Calculated properties

Within r2SCAN+rVV10, an unsupported (001) nanosheet comprising 8 cationic layers of t-HfO2 (P42/nmc) (indexing cell: 3.6 × 3.6 × 5.2 Å, in-plane lattice: relaxed, reference area: as cut, surfaces: bare) (remark: not checked against measurements) is found to have an E_rel of the parent crystal (reference: bulk monoclinic P21/c) of 127.8 meV per cation.